formula & space group & system & theory & remark & C$_{Q}$(⁶⁹Ga) [MHz] & η$_{EFG}$ & ∫(ρ↑ − ρ↓) dV over the atom's Voronoi cell [electrons] & N$_{s}$↑ − N$_{s}$↓ in the atom's PAW sphere [electrons] & atomic p spin population ρ$_{p}$ (PAW sphere) [electrons] \\
\hline
beta-Ga$_{2}$O$_{3}$ & C2/m, monoclinic & Sr atom occupying a Ga lattice site, charge 0, spin 1/2, on the Ga site with 6 O at a mean 2.00 Å, about C1 symmetry, nucleus: Ga with 6 O at 1.93 to 2.08 Å, 3.25 Å from the atom with the most spin & HSE06 & a lower, rearranged state exists & 9.44 & 0.39 & -0.003 & -0.002 & -0.002 \\